Calculations on a neutral palladium vacancy (VPd) in Ag4Pd2Ca (space group I4/mmm, no. 139) (pure-element reservoirs, 28-atom supercell) with PET-MAD-S 1.6 (machine-learned potential) yield a defect formation enthalpy ΔHf of 1.5 eV.
With LDA, we obtain for a neutral Cu-on-Ni antisite in NiCu2Si (space group I-4m2) (32-atom cell, from the pure elements) (remark: doubtful: it includes the strain energy of another functional's geometry) a defect formation enthalpy ΔHf of 0.4 eV.